Calculated properties

RPBE gives S transport along the coincidence interface of Cu(111) with α-Al2O3(0001), Al-terminated (matched at 13:4 surface cells, rotated by 13.9°, Al2O3 strained by -4.2% and -4.2%) (remark: the same calculation in r2SCAN missed its lab check; an idealized interface; metastable, as the host can rebuild around the defect; the cell's two interfaces act on each other across the thin layer) an activation energy in the easiest direction minus the bulk's of -0.04 eV and an activation energy in the easiest direction minus the bulk's, plus the segregation energy of -1.41 eV.
r²SCAN+rVV10 gives SrZrO3 (perovskite, 8 f.u.) with Mg-for-Zr substitution (×1) and O vacancy (×1) (lowest arrangement found, stress-free, space group P1, pseudocubic axes a ≤ b ≤ c) (remark: this method missed its lab check) a soft-mode frequency along a of 125 cm-1, a soft-mode frequency along b of 211 cm-1, a soft-mode frequency along c of 222 cm-1, a soft-mode share of the ionic permittivity along a of 0.10, a soft-mode share of the ionic permittivity along b of 0.10 and a soft-mode share of the ionic permittivity along c of 0.17.
r²SCAN+rVV10 on rescaled r²SCAN geometries predicts that the V_Pd–C complex in Pd2Si (space group P-62m, hexagonal) (the lowest of the inequivalent Pd sites, C next to 2 Si and 2 Pd, including the vacancy's formation, C taken from diamond, removed Pd referred to the pure element) (remark: not checked against measurements) has a solution energy (without zero-point energy) of 3.99 eV.
r²SCAN+rVV10 gives the etch step (*Ge)(*Si)(*SiH)GeF + HF(g) → (*Ge)(*SiH)GeF2 + *SiH (HF breaking the Ge-Si back bond) on Si0.5Ge0.5(100)-2×1 with one H saturating the dangling bond of each dimer atom (at the Ge that starts bonded to F at 1.77, Si at 2.40, Si at 2.46 and Ge at 2.44 Å, whose 2.40 Å bond breaks, 1.22 nm² cell) (remark: one random arrangement of the alloy) a zero-point correction to the activation barrier (from the adsorbed state) of -0.14 eV, a zero-point correction to the transition-state energy (relative to the separated reactants) of -0.07 eV, a zero-point correction to the adsorption energy before reaction of 0.08 eV and a zero-point correction to the reaction energy (from the separated reactants to the product) of 0.01 eV.
r²SCAN + T-matrix and Boltzmann transport gives As_Si in β-Si3N4 (charge -3, As relaxed off the site, like an interstitial beside a vacancy, no free-carrier scattering, averaged over directions) (remark: this method missed its lab check on dopants that give free carriers; the defect's scattering is probably a little low; rough, as it's largely extrapolated to long waves; this method makes the pure crystal's conductivity far too high) a lattice thermal conductivity at 300 K (1e21 defects/cm³) of 24.2 W/(m K).
r2SCAN meta-GGA gives w-BeO:Zn with Zn at 33.3% of cation sites (stress-free, one quasi-random Be32Zn16O48 cell, uniform polarization reversal through the layered hexagonal structure) (remark: not checked against measurements) a switching barrier of 244.1 meV per formula unit and an energy of the reversed state relative to the start, with the dopants left in place of 1.3 meV per formula unit.
rev-vdW-DF2 gives the reaction Ni(tmeda)Cl* → NiCl* + tmeda* on Al-terminated Ni2Al3(10-11) (tmeda: tetramethylethylenediamine) (remark: the saddle is mainly another motion than the bond's breaking) a Ni-N distance in the transition state (breaking bond) of 3.12 Å, a magnitude of the transition state's imaginary frequency (rigid slab) of 21 cm-1, a net Bader charge on the adsorbate in the transition state of -2.45 e and a zero-point correction to the forward barrier of -0.05 eV.
HSE06 on r²SCAN geometries gives GaAlAs2 (P-4m2) with S on 6.25% of the As sites (1.4×10²¹ cm⁻³) (ordered alloy, periodic array of neutral dopants, at the undoped r2SCAN lattice, no spin-orbit coupling) (remark: this method missed its lab check; the sampled k-points may miss some valleys) a Fermi level above the valence band edge of 2.285 eV, a rise of the absorption edge of 0.432 eV, an optical effective mass of the electrons of 0.373 m_e and a unscreened plasma energy of 2.25 eV.
r²SCAN+rVV10 predicts that a C atom (bonded to H and 2 C; one of 3 alike) of intact adsorbed pyridine on hydroxyl-covered anatase TiO2(001) with a terminal OH density of 4.7 × 10¹⁴ cm⁻² (coverage 0.78 per nm²) (remark: the real surface's full reconstruction is left out) has a bond length C-H of 1.08 Å, a shortest bond length C-C of 1.38 Å, a longest bond length C-C of 1.39 Å and a height above the adsorbate-free surface's top heavy atom of 2.5 Å.
HSE06 ΔSCF on r²SCAN+rVV10 geometries predicts that an F atom (bonded to Cl, and to Hf of the surface; F-Cl 1.93 Å, F-surface Hf 2.20 Å) of intact adsorbed ClF3 on bare monoclinic HfO2(-111) (coverage 0.76 per nm²) (remark: not checked against measurements; at best metastable, as a reacted form is lower; less sure, as electrons probably drifted into a level that the hole pulls down) has a core-level F 1s binding-energy shift (relative to F bonded to Cl in gaseous ClF3, 1.71 Å from its heavy neighbour) of -2.29 eV.
HISS predicts that a missing oxygen atom with 2 added fluorine atoms near the Si(001)/Al2O3 interface (0.2 Å into the amorphous Al2O3 from interface 1, the upper (001) face of Si against Al2O3) (remark: one site in one model; not checked against measurements) has a binding energy (positive if bound) relative to 2 free F atoms (charge 0 before and after) of 9.69 eV, a binding energy (positive if bound) relative to 2 free F atoms (Fermi level at the VBM of Si) of 9.69 eV, a binding energy (positive if bound) relative to 2 free F atoms (Fermi level at mid-gap of Si) of 9.69 eV and a binding energy (positive if bound) relative to 2 free F atoms (Fermi level at the CBM of Si) of 9.69 eV.
LAK on r²SCAN geometries gives a Zn atom (bonded to 5 O; 3.56 Å from the defect) at an O vacancy holding one H (charge +1; as H on metal; the missing O was bonded to 3 Ga; nearest metals Ga at 1.9 Å, Ga at 2.0 Å, Ga at 2.3 Å, Ga at 3.4 Å and Ga at 3.4 Å) in amorphous ternary oxide containing gallium and zinc in a mole ratio of 5 to 1 (remark: such values missed their lab check; a learned potential made the glass) a quadrupole coupling C_Q of ⁶⁷Zn of -11.8 MHz.
HSE06 hybrid DFT predicts that the (B_C + B_C) complex in 3C-SiC (space group F-43m, cubic) (3C polytype, charge +1, spin 1/2, about Cs symmetry, nucleus: C with 4 Si at 1.89 to 1.90 Å, 2.97 Å from the atom with the most spin) (remark: probably depends on the cell's size) has a principal ¹³C hyperfine value (smallest in size) of 8.72 MHz, a principal ¹³C hyperfine value (middle in size) of 10.3 MHz, a principal ¹³C hyperfine value (largest in size) of 45.8 MHz and a core-polarization part of the isotropic ¹³C hyperfine coupling of -14.7 MHz.
RPBE//r²SCAN+rVV10 gives the etch step (*O)3SiF + HCl(g) → (*O)2SiClF + *OH (HCl breaking the Si-O back bond) on α-cristobalite SiO2(101) with 4.9 NH2 per nm² (1.63 nm² cell) (remark: not checked against measurements; a proton is already shared or passed in the adsorbed state; the surface is metastable, as it has a lower form) an adsorption energy before reaction (negative if bound) of -0.30 eV.
optB88-vdW on rev-vdW-DF2 geometries gives an ordered monolayer of the phosphonic acid C6H2F5O3P (R-PO(OH)2 → RPO3H* + ½ H2, R = pentafluorophenyl) on adsorbate-free Ru(0001) surface (2.65 molecules per nm², 1 per cell) (remark: this kind of calculation missed its lab check; such changes were mostly too negative; noisy by about 0.05 eV) a change in work function on coating of -0.71 eV.
HSE06 on r²SCAN geometries predicts that an O atom (neighbours Ga at 1.93 Å (which has 4 O), Ga at 1.96 Å (3 O), Ga at 2.05 Å (4 O), In at 2.31 Å (5 O); 3.44 Å from the defect) at an O vacancy holding one H (charge 0; as H on metal; the missing O was bonded to 2 In and 2 Ga; nearest metals Ga at 1.7 Å, Ga at 2.3 Å, In at 2.4 Å, In at 2.6 Å and Ga at 3.6 Å) in amorphous ternary oxide containing indium and gallium in a mole ratio of 1 to 2 (remark: a learned potential made the glass; it may ionize in a larger cell; this form is never the stable one in HSE06) has a net s spin on the atom (in its PAW sphere) of 0.010 electrons and a net p spin on the atom (in its PAW sphere) of 0.043 electrons.
scalar-relativistic r²SCAN gives the Re–Ir pair (neutral atoms, isolated) (lowest electronic state found, positive if the Ir end is positive) a dipole moment (0.45 Å apart) of -0.81 D, a dipole moment (0.5 Å apart) of -1.26 D, a dipole moment (0.6 Å apart) of -1.65 D, a dipole moment (0.7 Å apart) of 0.63 D, a dipole moment (0.8 Å apart) of 0.66 D and a dipole moment (0.9 Å apart) of -1.60 D.
r2SCAN meta-GGA gives an In atom (bonded to 5 O; 3.15 Å from the defect) at an O vacancy holding one H (charge +1; as H on metal; the missing O was bonded to 3 In; nearest metals In at 2.1 Å, In at 2.3 Å, In at 2.5 Å, In at 3.1 Å and In at 3.2 Å) in a-InGaZnO (In:Ga:Zn = 4:1:1) (remark: such values missed their lab check, which had only other elements; a learned potential made the glass; the sign means little, as η is near 1) a quadrupole coupling C_Q of ¹¹⁵In of -282 MHz and a field-gradient asymmetry η of 0.91.
rev-vdW-DF2 predicts that CHCHCHCCHCH adsorbed on Rh(100) (remark: this method missed its lab check) has a formation energy (against CH4(g) and H2(g)) of 4.73 eV.
ωB97M-V//PBE0-D3(BJ) predicts that gaseous RhCl(CO)2 (10 Pa in 100 Pa of N2) (remark: not checked against measurements) has a log10 of the equilibrium fraction of formula units that are monomers (100 °C) of -10.9, a log10 of the equilibrium fraction of formula units that are monomers (200 °C) of -7.0 and a log10 of the equilibrium fraction of formula units that are monomers (400 °C) of -2.8.
r²SCAN+rVV10 gives wurtzite-structure BeO (stress-free, uniform polarization reversal through the layered hexagonal structure) (remark: not checked against measurements; the saddle didn't fully converge; the band's highest image may be no saddle) a switching barrier of 302.8 meV per formula unit.
HSE06 hybrid DFT predicts that Co_i in alpha-quartz GeO2 (in the lowest form on its migration path) (remark: a rival form or path lies close; not checked against measurements) has a relaxation volume (charge +2, Fermi level at the valence band top) of 6.7 Å³ and a relaxation volume (charge +2, Fermi level at the conduction band bottom) of 24.6 Å³.
r2SCAN meta-GGA predicts that Ru_Ga in CuAu-type GaInAs2 (In and Ga in alternate (001) planes (the real alloy is mostly random), charge +1, atom: Ga with 4 As at 2.47 to 2.53 Å, 4.1 Å from the defect) has a Bader charge of Ga (ground state) of 0.66 e and a change in the Bader charge of Ga (from the perfect crystal) of -0.02 e.
RPBE predicts that an isolated Mo adatom on 2 ML of pseudomorphic Rh on Cu(111) (remark: the same calculation in r2SCAN+rVV10 missed its lab check on metal adatoms; the adatom is metastable, as it's lower once it enters or rearranges the surface; the adatom is partly embedded, or the surface buckles under it; probably depends on the cell's size; the added element's arrangement is assumed) has an adsorption energy from the free atom (negative if bound) of -4.042 eV.